Calculated properties

At the PBEsol level, B diffusion along the Σ7(321)[-111] STGB in fcc Ir (remark: the same calculation in r2SCAN missed its lab check) shows an interstitial B E<sub>m</sub> ∥ [-111] of 1.14 eV and an interstitial B E<sub>m</sub> ∥ [1-45] of 2.07 eV.